Computed values

A neutral Cu interstitial in LaPO4 in P6222 (36-atom cell) was studied in GGA-PBEsol, where its calculated E_LUMO − E_HOMO equals 0.633 eV.